First-principles data

Q: What does rev-vdW-DF2 give for a supported Zn_3 cluster on SiC(0001) (4H polytype, one terminal H on every top Si site) (adsorbed without reacting with the surface) (remark: the same calculation in r2SCAN+rVV10 missed its lab check; the heaped form may be barely stable, or a saddle)?
A: The energy of the heaped or upright form relative to the flat-lying form is 0.14 eV.

Q: What does rev-vdW-DF2 on r2SCAN+rVV10 geometries give for the reaction Al-O + HBr → Al-Br + H-O of one molecule with one Al-O bond in amorphous Al2SiO5 (at the bond with the lowest transition state found) (remark: barely checked against measurements; a learned potential made the glass; probably about 0.2 eV too low, to judge by coupled cluster on molecules; the search is unsure in glasses with a metal; the molecule may have easier ways to react)?
A: The activation energy relative to the molecule's lowest-energy state next to the bond is 0.42 eV.

Q: What does RPBE-D3//r2SCAN+rVV10 give for acetic acid adsorbed on InP(100)-(2×2), ending in P dimers with one H each (0.72 intact molecules per nm²) (remark: not checked against measurements)?
A: The binding energy to the surface (negative if bound) is -0.64 eV.

Task: estimate the r2SCAN+rVV10 result for the reaction Si-O + HF → Si-F + H-O of one molecule with one Si-O bond in Y2Si2O7 with an amorphous structure (at one 1.64 Å bond picked for a low transition state, with the attacked Si bonded to 4 O, and the leaving O to 1 Si and 2 Y at angles of 106° and 147° to the bond, before the molecule comes) (remark: a learned potential made the glass).
Answer: atoms-in-molecules (AIM) charge on the Si undergoing attack 3.23 e and q_Bader(leaving O) -1.55 e

Q: What does r²SCAN give for F at the Σ7 (0001) twist grain boundary in hcp Ru (most stable interstitial site, one solute atom per 1.33 nm²) (remark: this method missed its lab check)?
A: The segregation energy ΔE_seg from a bulk Ru substitutional site (negative if bound) is -0.64 eV.

Task: estimate the PW6B95-D3(BJ)//ωB97X-D3(BJ) result for the gas-phase reaction of (acac)Rh(cod) with SiHCl3 to form Rh(SiCl3)(cod) and enolic acetylacetone (Hacac: acetylacetone (enol), acac: acetylacetonate, cod: 1,5-cyclooctadiene) (remark: not checked against measurements; an atom bridges the metal and another atom in the product).
Answer: ΔrH(298 K) 72.1 kJ mol⁻¹

Task: estimate the r2SCAN-D4//ωB97X-D3(BJ) result for the gas-phase dissociative electron attachment e⁻ + AsMe2(OiPr) → AsMe(OiPr) + CH3⁻ (remark: not checked against measurements).
Answer: thermochemical threshold at 0 K 2.57 eV

Q: What does r2SCAN+rVV10//rev-vdW-DF2 give for the reaction NiCl2* + H* → NiCl* + HCl* on Al/Ni-terminated NiAl(110) precovered with 12.8 H per nm² (0.94 nm² cell) (remark: this method puts whole depositions too far uphill; the layer rearranges into a higher form than its reference, and a lower one may exist)?
A: The energy change of the surface reaction, each species adsorbed on its own is 0.81 eV.

Q: What does rev-vdW-DF2 give for the reaction Si2H6* → 2 SiH3* on Si-terminated Mo3Si(110) precovered with 7.4 Br per nm² (1.35 nm² cell) (remark: this method missed its lab check on clean surfaces' barriers; the saddle has no imaginary mode on a rigid slab; the layer rearranges into a higher form than its reference, and a lower one may exist; the saddle is mainly another motion than the bond's breaking; it binds differently on the clean surface; the clean surface's value is doubtful)?
A: The TS energy shift, covered minus clean surface, gas-referenced is 4.47 eV.

Q: What does binary-encounter-Bethe (BEB) theory on G0W0 levels//ωB97X-D3(BJ) give for gaseous HfH3Cl (name: chlorotrihydridohafnium) (remark: not checked against measurements)?
A: The k_ion (Maxwellian electrons, kBT = 2 eV) is 2.2e-16 m³/s, the k_ion (Maxwellian electrons, kBT = 3 eV) is 2.1e-15 m³/s, the k_ion (Maxwellian electrons, kBT = 5 eV) is 1.5e-14 m³/s and the k_ion (Maxwellian electrons, kBT = 10 eV) is 7.3e-14 m³/s.

Task: estimate the HISS result for N substituting for O near the a-Al2O3/a-InGa3Zn2O8 interface (1.2 Å from interface 1 in a-Al2O3, coordinated by 2 Al and 1 Ga) (remark: one site in one model; not converged with the cell's size; the same calculation in HSE06 missed its lab check).
Answer: effective U for charge state +1 0.21 eV and effective U for charge state 0 0.45 eV

Q: What does GGA-PBEsol give for polar orthorhombic Hf0.5Zr0.5O2 (space group 29) with cation-site Sr at 6.25% and compensating O vacancies on 3.12% of the O sublattice (epitaxially strained to the (001) plane of the polar phase at 0% biaxial strain, in its own lowest-energy orientation, single Hf15Zr15Sr2O62 SQS) (remark: not checked against measurements)?
A: The theoretical bandgap (counting any defect levels) is 3.55 eV.

Q: What does rev-vdW-DF2 give for the elementary step SiH3CH3* → SiH2CH3* + H* on the Si-terminated (111) surface of CoSi2 at a preadsorbed Si coverage of 16.1 nm⁻² (supercell area of 1.12 nm²) (remark: not checked against measurements)?
A: The energy change of the surface reaction, each species adsorbed on its own is -0.92 eV.

Q: What does rev-vdW-DF2 give for cyclo[CH(SiCl3)CHCHCHCH]* → cyclo[CH(SiCl2)CHCHCHCH]* + Cl* on the Si-terminated ZrSi2(021) surface (axes c < a < b) (remark: this method missed its lab check; DFT didn't follow the whole path)?
A: The activation energy from the adsorbed reactant is 1.17 eV and the energy of the activated complex relative to the reactant in the gas phase is -0.32 eV.

Q: What does r2SCAN on r2SCAN+rVV10 geometries give for a C atom (in a molecule with no bond to the surface; bonded to 3 C and Ru; one of 3 alike) of intact adsorbed (2,4-dimethylpentadienyl)(ethylcyclopentadienyl)ruthenium on amorphous Al2O3 with 7.2 OH groups/nm² (θ = 0.90 nm⁻²) (remark: one small patch, and a learned potential made the glass; the surface is metastable, as it has a lower form)?
A: The Bader effective charge of carbon in the ground state is -0.12 e, the final-state partial charge on C from Bader analysis, including the charge of the core hole is -1.18 e, the core-hole-induced increase in the adsorbate's Bader electron count (overestimates CT) is 0.06 and the spread of the C 1s initial-state shifts across like atoms (highest minus lowest) is 0.24 eV.

Q: What does HSE06 (relaxed in HSE06) give for interstitial O2 in a-InGaZnO with In:Ga:Zn = 3:2:1 (sites beside voids, averaged) (remark: a learned potential made the glass; not checked against measurements; it may sooner change its charge at most sites; a lower hop is often missed; one hop doesn't show how mobile it is; the sites that gave a value needn't be typical)?
A: The smallest site-to-site hopping barrier of O2 (one hop, charge 0) is 1.91 eV.

Q: What does r2SCAN-D4/SMD//B3LYP-D4 give for the etch reaction in which HBr in water breaks the Zn-O bond of Zn(OH)(H2O)2-OZn(OH)(H2O)2 (a cluster mimicking IGZO, ITO or another oxide of In, Ga, Zn or Sn) (3 extra explicit H2O, [preassociated etchant] = 1 M, via initial coordination of the entering group to the metal) (remark: this method missed its lab check; includes the metal's uptake of water; the metal may hold too few waters; forms with a further bridge, which can be much lower, were left out)?
A: The Gibbs free energy of the first transition state (Zn-Br bond formation) relative to the separated reactants at 25 °C is -50.7 kJ mol⁻¹.

Q: What does r2SCAN+rVV10 give for a Co atom (bonded to 5 C and Co; one of 2 alike) of intact adsorbed dicobalt hexacarbonyl tert-butylacetylene on HfO2(-111) (monoclinic, fluorinated, F coverage 18.3 nm⁻²) (θ = 0.76 nm⁻²) (remark: the surface is metastable, as it has a lower form; a bond of the surface opens)?
A: The smallest bond length d(Co–C) is 1.75 Å, the longest Co–C bond length is 1.96 Å, the Co–Co bond length is 2.43 Å and the height along the surface normal, measured from the adsorbate-free slab's topmost heavy atom is 3.3 Å.

Q: What does ωB97X-D3(BJ) give for gas-phase CH4 activation by CuI through oxidative addition to yield CuH(CH3)I?
A: The Hirshfeld partial charge on the Cu atom of the first reactant is 0.36 e, the r(C-H) for the reacting bond of reactant 2 is 1.10 Å, the BO_Mayer(C–H) of the reacting bond in reactant 2 is 1.00 and the q_Hirshfeld(C) in reactant 2 is -0.17 e.

Task: estimate the B3LYP-D4/C-PCM result for the first transition state in the aqueous cleavage of the B-O bond of B(OH)F-OSi(OH)3 (a cluster model of borosilicate glass) by OH⁻ with N(CH3)4⁺ (3 further explicit waters, etchant at 1 mol/L, its parts already together, associative path; at this point: B-O forms and H transfer).
Answer: B-O bond distance (bond to the leaving group) 1.374 Å, imaginary-mode frequency νi (magnitude) 204 cm-1, B-O distance (forming bond) 2.085 Å and bond angle between the attacking and departing groups 98 °

Q: What does ωB97X-D3(BJ) give for gaseous ScCl2(OSiMe3)⁺ (doublet, cation of: dichloro(trimethylsiloxo)scandium)?
A: The charge on the Sc atom from Hirshfeld population analysis (HPA) is 0.82 e, the algebraically smallest Hirshfeld charge of an individual chlorine atom is -0.20 e, the Hirshfeld charge of the most positive chlorine atom is -0.19 e, the Hirshfeld charge on the trimethylsiloxo ligand is 0.58 e, the Hirshfeld ρs(Sc) is 0.00 and the spin population (Hirshfeld) of each chlorine atom is 0.00.

Task: estimate the r²SCAN result for sodium diffusing interstitially in Ta2AlC in #194 (remark: not checked against measurements).
Answer: activation energy for migration within the (001) plane 0.26 eV, upper bound on the migration barrier for three-dimensional diffusion 8.48 eV and solution energy at the highest saddle point, relative to bulk Na 5.03 eV

Q: What does RPBE//rev-vdW-DF2 give for the reaction of adsorbed H2O with adsorbed I to form adsorbed HI and adsorbed OH on the Al-terminated (10-11) facet of Ni2Al3 (remark: not checked against measurements)?
A: The energy change of the surface reaction, each species adsorbed on its own is 0.74 eV.

Q: What does PBEsol ΔSCF on r2SCAN geometries give for a defect pair of carbon substituting for oxygen and strontium substituting for hafnium in ordered Hf0.5Zr0.5O2 in #7 (polar orthorhombic phase, Hf and Zr in alternate (001) planes, charge 0, on the O site with 2 Zr at 2.04 to 2.16 Å and 1 Hf at 2.13 Å, atom: Zr with 6 O at 2.03 to 2.29 Å and 1 C at 2.12 Å, 2.1 Å from the defect) (remark: such values missed their lab check, which had only other elements)?
A: The ΔBE(Zr 3d) vs. defect-free bulk is -1.07 eV.